Q: What does transition-state theory on ωB97M-V//r2SCAN+rVV10 give for the reaction [C2F3O2]* + MoO2Cl2 → Cl* + [C2F3O2]MoO2Cl at a full inhibitor layer of CF3COOH (bound by CF3COOH + OH* → C2O2F3* + H2O; 3.4 per nm²), less one molecule per cell, on a-SiO2 slab with 4.1 surface OH per nm² (1.45 nm² slab cell, gas phase at 10 Pa) (remark: not checked against measurements; an unconfirmed saddle; one patch of a glass that a learned potential made; the slab has a lower form; with estimated vibrations)?
A: The lg(r_net / s⁻¹) per site, competing pathways excluded, T = 250 °C is -8.9, the lg(r_net / s⁻¹) per site, competing pathways excluded, T = 400 °C is -7.2 and the lg(r_net / s⁻¹) per site, competing pathways excluded, T = 550 °C is -6.0.

Q: What does transition-state theory on optB88-vdW//r2SCAN+rVV10 give for the reaction MoO2Cl2 → MoO2Cl2* (between the inhibitors) at a full inhibitor layer of butylphosphonic acid (bound by BuPO3H2 → PC4H10O3* + ½ H2; 5.4 per nm²), less one molecule per cell, on clean W(110) (1.48 nm² slab cell, gas phase at 10 Pa) (remark: not checked against measurements; from a constrained structure, not a true saddle; the adsorbed precursor is ionized, so this holds only at about one per cell; the inhibitors move aside, over an unknown barrier; the reference layer relaxed to a lower form; the top may be a constrained point on the way into the layer; with estimated vibrations)?
A: The lg(r_net / s⁻¹) per site, competing pathways excluded, T = 250 °C is 4.1, the lg(r_net / s⁻¹) per site, competing pathways excluded, T = 400 °C is 3.7 and the lg(r_net / s⁻¹) per site, competing pathways excluded, T = 550 °C is 2.4.